NaRh2GeAs in I4mm by DFT (r2SCAN) → density of states at the Fermi level 0.26 per eV per atom
La4SiPS2 in P2/m by r2SCAN+rVV10 → average QTAIM atomic volume of La 22.9 Å3, average QTAIM atomic volume of Si 34.4 Å3, average QTAIM atomic volume of P 32.3 Å3, average QTAIM atomic volume of S 30.0 Å3